Simulation summary

YPdBC(100) surface (P4/nmm), 9.3 Å thick / BEEF-vdW / WF 3.92 eV
Co2Si3(0001) surface (P-3m1), 13.9 Å thick / LDA / WF 4.82 eV